First-principles data

r²SCAN run on Y3AgAu2Zn2In in Amm2, No. 38 finished: mean Bader effective charge Q_B of Y = 1.73 e, mean Bader effective charge Q_B of Ag = -0.90 e, mean Bader effective charge Q_B of Au = -1.78 e, mean Bader effective charge Q_B of Zn = -0.23 e, mean Bader effective charge Q_B of In = -0.28 e
r²SCAN run on AgAuSb in F-43m, No. 216 finished: mean Bader effective charge Q_B of Ag = 0.18 e, mean Bader effective charge Q_B of Au = -0.57 e, mean Bader effective charge Q_B of Sb = 0.40 e
r²SCAN+rVV10 run on MnIn4SnSe8 in R3m, No. 160 finished: mean Bader effective charge Q_B of Mn = 1.18 e, mean Bader effective charge Q_B of In = 1.20 e, mean Bader effective charge Q_B of Sn = 0.92 e, mean Bader effective charge Q_B of Se = -0.86 e
r²SCAN run on Sr2MnPt2 in Immm, No. 71 finished: mean Bader effective charge Q_B of Sr = 1.31 e, mean Bader effective charge Q_B of Mn = 0.39 e, mean Bader effective charge Q_B of Pt = -1.50 e
r²SCAN+rVV10 run on NH4K5Zn4Sn5S17 in I-4m2 finished: mean Bader effective charge Q_B of K = 0.84 e, mean Bader effective charge Q_B of Zn = 0.93 e, mean Bader effective charge Q_B of Sn = 1.60 e, mean Bader effective charge Q_B of N = -1.11 e, mean Bader effective charge Q_B of H = 0.50 e, mean Bader effective charge Q_B of S = -0.99 e
r²SCAN+rVV10 run on Ba5In4Te4S7 in Imm2 finished: mean Bader effective charge Q_B of Ba = 1.49 e, mean Bader effective charge Q_B of In = 1.06 e, mean Bader effective charge Q_B of Te = -0.82 e, mean Bader effective charge Q_B of S = -1.20 e
r²SCAN run on Ti2Ta4W in P-1, No. 2 finished: mean Bader effective charge Q_B of Ti = 0.97 e, mean Bader effective charge Q_B of Ta = -0.23 e, mean Bader effective charge Q_B of W = -1.02 e
r²SCAN+rVV10 run on C16H18Br2N2NiO2S4 in P-1, No. 2 finished: mean Bader effective charge Q_B of N = -1.31 e, mean Bader effective charge Q_B of H = 0.06 e, mean Bader effective charge Q_B of Ni = 0.98 e, mean Bader effective charge Q_B of C = 0.19 e, mean Bader effective charge Q_B of O = -1.14 e, mean Bader effective charge Q_B of S = -0.04 e
r²SCAN run on Ca2Pt3InGa4 in P-4m2 finished: mean Bader effective charge Q_B of Ca = 1.45 e, mean Bader effective charge Q_B of Pt = -1.43 e, mean Bader effective charge Q_B of In = 0.20 e, mean Bader effective charge Q_B of Ga = 0.30 e
r²SCAN+rVV10 run on FrGdMnSe3 in Cmcm finished: mean Bader effective charge Q_B of Fr = 0.81 e, mean Bader effective charge Q_B of Gd = 1.85 e, mean Bader effective charge Q_B of Mn = 1.03 e, mean Bader effective charge Q_B of Se = -1.23 e
r²SCAN+rVV10 run on C6H7ClCoN2O3 in P21/c finished: mean Bader effective charge Q_B of Co = 1.40 e, mean Bader effective charge Q_B of C = 0.74 e, mean Bader effective charge Q_B of O = -1.22 e, mean Bader effective charge Q_B of N = -1.30 e, mean Bader effective charge Q_B of H = 0.16 e, mean Bader effective charge Q_B of Cl = -0.69 e
r²SCAN run on La3Rh3Ga8 in C2/m, No. 12 finished: mean Bader effective charge Q_B of La = 1.43 e, mean Bader effective charge Q_B of Rh = -1.03 e, mean Bader effective charge Q_B of Ga = -0.15 e
r²SCAN+rVV10 run on C8H8CoN4O2S2 in P21/c, No. 14 finished: mean Bader effective charge Q_B of Co = 1.35 e, mean Bader effective charge Q_B of C = 0.38 e, mean Bader effective charge Q_B of O = -0.63 e, mean Bader effective charge Q_B of N = -1.06 e, mean Bader effective charge Q_B of H = 0.09 e, mean Bader effective charge Q_B of S = 0.18 e
r²SCAN+rVV10 run on K2HBr in Pnma finished: mean Bader effective charge Q_B of K = 0.81 e, mean Bader effective charge Q_B of H = -0.78 e, mean Bader effective charge Q_B of Br = -0.84 e
r²SCAN+rVV10 run on K3Y2NpTe6 in C2/m, No. 12 finished: mean Bader effective charge Q_B of K = 0.79 e, mean Bader effective charge Q_B of Y = 1.88 e, mean Bader effective charge Q_B of Np = 1.69 e, mean Bader effective charge Q_B of Te = -1.31 e
r²SCAN+rVV10 run on Sn4SbAsSe2 in P2/m, No. 10 finished: mean Bader effective charge Q_B of Sn = 0.74 e, mean Bader effective charge Q_B of Sb = -0.49 e, mean Bader effective charge Q_B of As = -0.83 e, mean Bader effective charge Q_B of Se = -0.82 e
r²SCAN run on La3Rh7P2 in Cmmm finished: mean Bader effective charge Q_B of La = 1.51 e, mean Bader effective charge Q_B of Rh = -0.58 e, mean Bader effective charge Q_B of P = -0.23 e
r²SCAN run on BaMgRhGa2 in P4/mmm, No. 123 finished: mean Bader effective charge Q_B of Ba = 1.01 e, mean Bader effective charge Q_B of Mg = 1.32 e, mean Bader effective charge Q_B of Rh = -2.06 e, mean Bader effective charge Q_B of Ga = -0.14 e
r²SCAN run on BiAuO2 in P21/m, No. 11 finished: mean Bader effective charge Q_B of Bi = 1.92 e, mean Bader effective charge Q_B of Au = 0.37 e, mean Bader effective charge Q_B of O = -1.15 e
r²SCAN run on pyrochlore iridate Y2Ir2O7 finished: mean Bader effective charge Q_B of Y = 2.26 e, mean Bader effective charge Q_B of Ir = 1.80 e, mean Bader effective charge Q_B of O = -1.16 e
r²SCAN run on Sr6CuAu2 in Pnnm, No. 58 finished: mean Bader effective charge Q_B of Sr = 1.08 e, mean Bader effective charge Q_B of Cu = -2.02 e, mean Bader effective charge Q_B of Au = -2.24 e
r²SCAN run on TlSi3BO8 in P-1, No. 2 finished: mean Bader effective charge Q_B of Tl = 0.85 e, mean Bader effective charge Q_B of Si = 3.35 e, mean Bader effective charge Q_B of B = 2.47 e, mean Bader effective charge Q_B of O = -1.67 e
r²SCAN run on La6Zn5Ga in Cmmm, No. 65 finished: mean Bader effective charge Q_B of La = 1.13 e, mean Bader effective charge Q_B of Zn = -1.08 e, mean Bader effective charge Q_B of Ga = -1.39 e
r²SCAN run on Sc5O7 in C2/m, No. 12 finished: mean Bader effective charge Q_B of Sc = 1.99 e, mean Bader effective charge Q_B of O = -1.42 e
r²SCAN run on LaIr4Zn8 in I4/mmm, No. 139 finished: mean Bader effective charge Q_B of La = 1.58 e, mean Bader effective charge Q_B of Ir = -1.01 e, mean Bader effective charge Q_B of Zn = 0.31 e
r²SCAN run on VRu4Ga3 in I4/mmm, No. 139 finished: mean Bader effective charge Q_B of V = 1.24 e, mean Bader effective charge Q_B of Ru = -0.68 e, mean Bader effective charge Q_B of Ga = 0.49 e
r²SCAN+rVV10 run on Rb8Br3Cl4 in C2/m, No. 12 finished: mean Bader effective charge Q_B of Rb = 0.81 e, mean Bader effective charge Q_B of Br = -0.85 e, mean Bader effective charge Q_B of Cl = -0.87 e
r²SCAN run on V2CrMn in P4/mmm, No. 123 finished: mean Bader effective charge Q_B of V = 0.55 e, mean Bader effective charge Q_B of Cr = -0.40 e, mean Bader effective charge Q_B of Mn = -0.70 e
r²SCAN run on BaIr2In9 in P6/mmm, No. 191 finished: mean Bader effective charge Q_B of Ba = 1.30 e, mean Bader effective charge Q_B of Ir = -1.36 e, mean Bader effective charge Q_B of In = 0.16 e
r²SCAN+rVV10 run on C14H16AlNS2 in P-1, No. 2 finished: mean Bader effective charge Q_B of N = -1.43 e, mean Bader effective charge Q_B of H = 0.03 e, mean Bader effective charge Q_B of Al = 2.39 e, mean Bader effective charge Q_B of C = -0.14 e, mean Bader effective charge Q_B of S = 0.31 e
r²SCAN+rVV10 run on Co3PdSe8 in C2/m, No. 12 finished: mean Bader effective charge Q_B of Co = 0.54 e, mean Bader effective charge Q_B of Pd = 0.25 e, mean Bader effective charge Q_B of Se = -0.23 e
r²SCAN+rVV10 run on NiRhBi6 in C2/m finished: mean Bader effective charge Q_B of Ni = -0.24 e, mean Bader effective charge Q_B of Rh = -0.58 e, mean Bader effective charge Q_B of Bi = 0.14 e